non-crystalline Ga-Zn oxide of metal composition Ga:Zn = 5:1, O atom (bonded to 3 Ga; 2.74 Å from the defect) at interstitial H (charge +1; as a hydroxyl; nearest metals Ga at 2.3 Å, Ga at 2.4 Å, Ga at 2.7 Å, Ga at 2.9 Å and Ga at 3.1 Å) by DFT (r2SCAN) (remark: not checked against measurements; a learned potential made the glass; without the cell's charged background, about 0.2 eV higher per unit of positive charge; with the core hole its sign may differ) → initial-state contribution to the O 1s binding energy shift from the average over O atoms in the defect-free film 0.35 eV, change in the atom's initial-state O 1s binding energy on introducing the defect 0.07 eV
non-crystalline In-Zn oxide of metal composition In:Zn = 2:1, O atom (bonded to 4 In; 2.44 Å from the defect) at an O vacancy holding one H (charge +1; as H on metal; the missing O was bonded to 3 In and 1 Zn; nearest metals In at 2.1 Å, Zn at 2.4 Å, In at 2.6 Å, In at 2.7 Å and In at 3.0 Å) by DFT (r2SCAN) (remark: not checked against measurements; a learned potential made the glass; includes a lasting rearrangement of the glass; without the cell's charged background, about 0.2 eV higher per unit of positive charge; with the core hole its sign may differ) → initial-state contribution to the O 1s binding energy shift from the average over O atoms in the defect-free film 0.52 eV, change in the atom's initial-state O 1s binding energy on introducing the defect 0.28 eV
non-crystalline In-Ga oxide of metal composition In:Ga = 1:1, O atom (bonded to 1 In and 2 Ga; 3.04 Å from the defect) at an O vacancy (charge 0; the missing O was bonded to 2 In and 2 Ga; nearest metals In at 2.0 Å, Ga at 2.0 Å, Ga at 2.4 Å, In at 2.9 Å and In at 3.4 Å) by DFT (r2SCAN) (remark: not checked against measurements; a learned potential made the glass; with the core hole its sign may differ) → initial-state contribution to the O 1s binding energy shift from the average over O atoms in the defect-free film 0.14 eV, change in the atom's initial-state O 1s binding energy on introducing the defect 0.17 eV
am-InGaZnO4, O atom (bonded to 1 In and 2 Ga; 2.90 Å from the defect) at an O vacancy holding two H (charge 0; as one H on metal and a hydroxyl; the missing O was bonded to 3 In; nearest metals In at 2.0 Å, In at 2.2 Å, In at 2.3 Å, Zn at 3.0 Å and In at 3.2 Å) by DFT (r2SCAN) (remark: not checked against measurements; a learned potential made the glass; includes a lasting rearrangement of the glass; with the core hole its sign may differ) → initial-state contribution to the O 1s binding energy shift from the average over O atoms in the defect-free film 0.54 eV, change in the atom's initial-state O 1s binding energy on introducing the defect 0.04 eV
non-crystalline In-Zn oxide of metal composition In:Zn = 1:3, O atom (bonded to 4 Zn; 2.85 Å from the defect) at an O vacancy holding one H (charge -1; as H on metal; the missing O was bonded to 1 In and 3 Zn; nearest metals Zn at 1.5 Å, Zn at 1.9 Å, In at 2.2 Å, Zn at 2.7 Å and Zn at 2.9 Å) by DFT (r2SCAN) (remark: not checked against measurements; a learned potential made the glass; it may ionize in a larger cell; metals trap two of the electrons, and in HSE06 such forms are almost never as stable as charge +1; without the cell's charged background, about 0.2 eV higher per unit of positive charge; with the core hole its sign may differ) → initial-state contribution to the O 1s binding energy shift from the average over O atoms in the defect-free film -0.02 eV, change in the atom's initial-state O 1s binding energy on introducing the defect -0.14 eV
amorphous In-Ga-Zn oxide (In:Ga:Zn = 1:3:2), O atom (bonded to 1 In, 1 Ga and 2 Zn; 3.64 Å from the defect) at an O vacancy holding two H (charge +2; as one H on metal and a hydroxyl; the missing O was bonded to 2 Ga and 2 Zn; nearest metals Zn at 1.5 Å, Ga at 1.9 Å, Zn at 2.2 Å, Ga at 2.3 Å and Ga at 3.3 Å) by DFT (r2SCAN) (remark: not checked against measurements; a learned potential made the glass; without the cell's charged background, about 0.2 eV higher per unit of positive charge; with the core hole its sign may differ) → initial-state contribution to the O 1s binding energy shift from the average over O atoms in the defect-free film -0.09 eV, change in the atom's initial-state O 1s binding energy on introducing the defect 0.25 eV
non-crystalline Ga-Zn oxide of metal composition Ga:Zn = 1:2, O atom (bonded to 1 Ga and 3 Zn; 2.79 Å from the defect) at interstitial H (charge -1; as a hydroxyl; nearest metals Zn at 2.3 Å, Zn at 2.4 Å, Zn at 2.4 Å, Zn at 2.7 Å and Ga at 2.9 Å) by DFT (r2SCAN) (remark: not checked against measurements; a learned potential made the glass; it may ionize in a larger cell; metals trap two of the electrons, and in HSE06 such forms are almost never as stable as charge +1; includes a lasting rearrangement of the glass; without the cell's charged background, about 0.2 eV higher per unit of positive charge; with the core hole its sign may differ) → initial-state contribution to the O 1s binding energy shift from the average over O atoms in the defect-free film -0.01 eV, change in the atom's initial-state O 1s binding energy on introducing the defect -0.35 eV
amorphous multicomponent oxide with In, Ga and Zn cations in a mole ratio of 10:1:1, O atom (bonded to 2 In, 1 Ga and 1 Zn; 2.92 Å from the defect) at an O vacancy with one H 2.7 Å away (charge -1; as H on metal; the missing O was bonded to 3 In; the metals nearest to the vacant site are Ga at 1.6 Å, In at 2.1 Å, In at 2.1 Å, In at 2.2 Å and In at 3.9 Å) by DFT (r2SCAN) (remark: not checked against measurements; a learned potential made the glass; it may ionize in a larger cell; metals trap two of the electrons, and in HSE06 such forms are almost never as stable as charge +1; without the cell's charged background, about 0.2 eV higher per unit of positive charge; with the core hole its sign may differ) → initial-state contribution to the O 1s binding energy shift from the average over O atoms in the defect-free film -0.14 eV, change in the atom's initial-state O 1s binding energy on introducing the defect 0.09 eV
non-crystalline In-Ga oxide of metal composition In:Ga = 1:5, O atom (bonded to 1 In and 2 Ga; 3.77 Å from the defect) at interstitial H (charge -1; as a hydroxyl; nearest metals Ga at 2.2 Å, Ga at 2.4 Å, In at 2.7 Å, In at 3.0 Å and Ga at 3.2 Å) by DFT (r2SCAN) (remark: not checked against measurements; a learned potential made the glass; metals trap two of the electrons, and in HSE06 such forms are almost never as stable as charge +1; includes a lasting rearrangement of the glass; without the cell's charged background, about 0.2 eV higher per unit of positive charge; with the core hole its sign may differ) → initial-state contribution to the O 1s binding energy shift from the average over O atoms in the defect-free film -0.60 eV, change in the atom's initial-state O 1s binding energy on introducing the defect -0.33 eV
amorphous Ga2O3, O atom (bonded to 3 Ga; 3.16 Å from the defect) at an O vacancy (charge +2; the missing O was bonded to 3 Ga; nearest metals Ga at 1.6 Å, Ga at 2.0 Å, Ga at 2.1 Å, Ga at 3.6 Å and Ga at 3.6 Å) by DFT (r2SCAN) (remark: not checked against measurements; a learned potential made the glass; includes a lasting rearrangement of the glass; without the cell's charged background, about 0.2 eV higher per unit of positive charge; with the core hole its sign may differ) → initial-state contribution to the O 1s binding energy shift from the average over O atoms in the defect-free film -0.03 eV, change in the atom's initial-state O 1s binding energy on introducing the defect -0.13 eV
non-crystalline Ga-Zn oxide of metal composition Ga:Zn = 1:1, O atom (bonded to 1 Ga and 3 Zn; 3.41 Å from the defect) at interstitial H (charge -1; as H on metal; nearest metals Zn at 1.7 Å, Zn at 1.7 Å, Zn at 3.2 Å, Ga at 3.3 Å and Ga at 3.3 Å) by DFT (r2SCAN) (remark: not checked against measurements; a learned potential made the glass; usually not the lowest form at this charge; without the cell's charged background, about 0.2 eV higher per unit of positive charge; with the core hole its sign may differ) → initial-state contribution to the O 1s binding energy shift from the average over O atoms in the defect-free film -0.17 eV, change in the atom's initial-state O 1s binding energy on introducing the defect -0.35 eV
amorphous multicomponent oxide with In, Ga and Zn cations in a mole ratio of 1:4:1, O atom (bonded to 2 Ga and 1 Zn; 3.35 Å from the defect) at an O vacancy (charge 0; the missing O was bonded to 1 In, 2 Ga and 1 Zn; nearest metals Ga at 1.5 Å, Zn at 1.7 Å, Ga at 2.3 Å, In at 2.3 Å and Ga at 3.5 Å) by DFT (r2SCAN) (remark: not checked against measurements; a learned potential made the glass; with the core hole its sign may differ) → initial-state contribution to the O 1s binding energy shift from the average over O atoms in the defect-free film -0.54 eV, change in the atom's initial-state O 1s binding energy on introducing the defect -0.02 eV
amorphous Ga-Zn oxide (Ga:Zn = 2:1), O atom (bonded to 1 Ga and 3 Zn; 3.69 Å from the defect) at an O vacancy holding one H (charge +1; as H on metal; the missing O was bonded to 2 Ga and 1 Zn; nearest metals Ga at 2.1 Å, Zn at 2.4 Å, Ga at 2.5 Å, Ga at 2.6 Å and Zn at 3.2 Å) by DFT (r2SCAN) (remark: not checked against measurements; a learned potential made the glass; without the cell's charged background, about 0.2 eV higher per unit of positive charge; with the core hole its sign may differ) → initial-state contribution to the O 1s binding energy shift from the average over O atoms in the defect-free film 0.27 eV, change in the atom's initial-state O 1s binding energy on introducing the defect -0.12 eV
non-crystalline In-Zn oxide of metal composition In:Zn = 1:1, O atom (bonded to 3 In and 1 Zn; 3.76 Å from the defect) at an O vacancy with one H 3.4 Å away (charge -1; as H on metal; the missing O was bonded to 3 In and 1 Zn; the metals nearest to the vacant site are Zn at 1.6 Å, In at 1.9 Å, In at 1.9 Å, In at 2.8 Å and In at 3.4 Å) by DFT (r2SCAN) (remark: not checked against measurements; a learned potential made the glass; it may ionize in a larger cell; metals trap two of the electrons, and in HSE06 such forms are almost never as stable as charge +1; without the cell's charged background, about 0.2 eV higher per unit of positive charge; with the core hole its sign may differ) → initial-state contribution to the O 1s binding energy shift from the average over O atoms in the defect-free film 0.49 eV, change in the atom's initial-state O 1s binding energy on introducing the defect 0.17 eV
non-crystalline In-Zn oxide of metal composition In:Zn = 5:1, O atom (bonded to 2 In and 1 Zn; to 3 In and 1 Zn without the defect; 2.73 Å from the defect) at an O vacancy (charge +2; the missing O was bonded to 4 In; nearest metals In at 2.0 Å, In at 2.5 Å, In at 2.9 Å, In at 3.0 Å and Zn at 3.2 Å) by DFT (r2SCAN) (remark: not checked against measurements; a learned potential made the glass; includes a lasting rearrangement of the glass; without the cell's charged background, about 0.2 eV higher per unit of positive charge; with the core hole its sign may differ) → initial-state contribution to the O 1s binding energy shift from the average over O atoms in the defect-free film 0.47 eV, change in the atom's initial-state O 1s binding energy on introducing the defect 0.21 eV
amorphous multicomponent oxide with In, Ga and Zn cations in a mole ratio of 1:1:2, O atom (bonded to 2 Ga and 1 Zn; 3.39 Å from the defect) at an O vacancy holding two H (charge +2; as one H on metal and a hydroxyl; the missing O was bonded to 1 Ga and 2 Zn; nearest metals Ga at 1.9 Å, Zn at 2.0 Å, Zn at 2.5 Å, Ga at 3.3 Å and Zn at 3.4 Å) by DFT (r2SCAN) (remark: not checked against measurements; a learned potential made the glass; without the cell's charged background, about 0.2 eV higher per unit of positive charge; with the core hole its sign may differ) → initial-state contribution to the O 1s binding energy shift from the average over O atoms in the defect-free film 1.02 eV, change in the atom's initial-state O 1s binding energy on introducing the defect 0.69 eV